First-principles data

According to r2SCAN, Y5PdIn4 (No. 123) has a volume of 25.5 Å³ per atom.
At the r2SCAN+rVV10 shifted to the HSE06 gap level, ordered CsCd0.5Zn0.5P (No. 72) shows a calculated onset above band gap of 0.91 eV, an onset of direct absorption at 10 per μm of 2.76 eV, a direct absorption at 589 nm of 4.3 per μm and an efficiency of an ideal solar cell 0.5 μm thick by direct absorption of 11.8 %.
At the r2SCAN+rVV10 level, ordered Cu3Ta0.5Nb0.5Te4 (No. 115) shows a formation energy of -0.31 eV per atom.
At the r2SCAN level, EuTiV2O8 (C2) shows a quadrupole coupling size (Ti) of 15.6 MHz, a highest NQR line (Ti) of 3.11 MHz, a field gradient Vzz (V) of 0.99 ×10²¹ V/m², a field gradient's asymmetry (V) of 0.66, a quadrupole coupling size (V) of 1.25 MHz and a highest NQR line (V) of 0.255 MHz.
At the r2SCAN level, Cs2(PF6)I (No. 166) shows a calculated band gap of 4.79 eV.
According to r2SCAN, K3Nb8O21 (No. 193) has a unscreened plasma energy of free electrons of 1.47 eV, a least unscreened plasma energy over polarisations of 1.32 eV, a lowest plasmon of 0.79 eV, a width of clear window above plasmon of 2.97 eV, a sunlight absorbed by an opaque piece of 85 % and a daylight through a 10 nm film of 92 %.
According to r2SCAN+U shifted to the HSE06 gap, TlCdVF6 (No. 74) has a refractive index at 589 nm (along a) of 1.67, a refractive index at 589 nm (along b) of 1.62 and a refractive index at 589 nm (along c) of 1.67.
According to r2SCAN, NbSb (No. 63) has a volume of 20.6 Å³ per atom.